According to r2SCAN+SOC, In2Ga2AlAs5 (space group I-4m2) has a CBM effective mass of 0.05 m_0. According to GGA-PBEsol, Be2Zn3SSe4 (space group Imm2) has a CBM effective mass of 0.17 m_0. According to rev-vdW-DF2, Pb4Sn4Te5Se3 (space group Cm) has a CBM effective mass of 0.20 m_0. At the TM level, NaIBr3 (space group P-1) (remark: doubtful) shows a CBM effective mass of 1.19 m_0. According to r2SCAN+rVV10, Cu2ZnSiSSe3 (space group Cm) has a CBM effective mass of 0.15 m_0. At the r2SCAN+rVV10 level, a free-standing 2D crystal of CdAt2 (space group R-3m) (4 ML) shows a CBM effective mass of 0.15 m_0. At the GGA-PBEsol level, potassium germyl (space group P2_1/m) shows a CBM effective mass of 0.80 m_0. At the GGA-PBEsol level, ScIn2N3 (space group Immm) shows a CBM effective mass of 0.13 m_0. At the GGA-PBEsol level, barium chromate (space group Cmcm) shows a CBM effective mass of 1.48 m_0. According to HSE06 hybrid DFT, Zr2Au2AlGa (space group P-4m2) has a CBM effective mass of 0.35 m_0. At the r2SCAN meta-GGA level, Ba2MgS2I2 (space group I4/mmm) shows a CBM effective mass of 0.51 m_0. According to HSE06+D3(BJ), Bi2Sb4S4Te5 (space group Cm) has a CBM effective mass of 0.15 m_0. According to GGA-PBEsol, LiBa2AgP2 (space group P-6m2) has a CBM effective mass of 0.46 m_0. At the LDA (VWN) level, AgIBr2 (space group C2/m) (remark: doubtful: the gap is so narrow that the bands may be inverted) shows a CBM effective mass of 0.40 m_0. According to HSE06+D3(BJ), Y2ScH3I6 (space group Cm) (remark: doubtful) has a CBM effective mass of 0.93 m_0. At the PBEsol+D3 level, Sr4SiGeF16 (space group C2/m) shows a CBM effective mass of 0.77 m_0. According to optB88-vdW, RbLiTe (space group P4/nmm) has a CBM effective mass of 0.21 m_0. At the GGA-PBEsol level, Cs5AgBr4 (space group I4/mmm) shows a CBM effective mass of 0.41 m_0. At the HISS+SOC level, WMoS2Se2 (space group P2/m) (remark: doubtful) shows a CBM effective mass of 0.68 m_0. According to PBEsol+D3, Mg3ZnCd2Se3Te3 (space group Cm) has a CBM effective mass of 0.13 m_0. At the HSE06 hybrid DFT level, Fr4SbAs5 (space group Cm) shows a CBM effective mass of 0.46 m_0. According to r2SCAN meta-GGA, Sr3PbSb2O (space group I4mm) (remark: doubtful) has a CBM effective mass of 0.50 m_0. At the mBEEF level, Li2TlCl3 (space group Immm) shows a CBM effective mass of 0.60 m_0. At the GGA-PBEsol level, strontium metaniobate (space group Pbam) shows a CBM effective mass of 0.70 m_0. According to SOGGA11, Rb3Li3Zn2CdS6 (space group F222) has a CBM effective mass of 0.33 m_0. At the GGA-PBEsol level, Cs2K2CdAsP (space group R3m) shows a CBM effective mass of 0.28 m_0. According to GGA-PBEsol, In2Ga2Al2AsSb5 (space group P1) (remark: doubtful: the gap is so narrow that the bands may be inverted) has a CBM effective mass of 0.02 m_0. At the r2SCAN meta-GGA level, Na3Sr3AsSb2 (space group P-62m) shows a CBM effective mass of 0.21 m_0. At the r2SCAN+D3(BJ)-ATM+SOC level, a free-standing 2D crystal of indium monosulfide (space group R-3m) (2 ML) shows a CBM effective mass of 0.23 m_0. At the GGA-PBEsol level, InMnF3 (space group Ama2) (remark: not the ground state; doubtful: it relaxed to a cell whose proportions differ from the given one's by over 8%) shows a CBM effective mass of 0.60 m_0. At the LDA+SOC level, AlSiTe (space group R-3m) shows a CBM effective mass of 0.51 m_0. At the EV93 level, BiSbS3 (space group C2/m) shows a CBM effective mass of 0.28 m_0.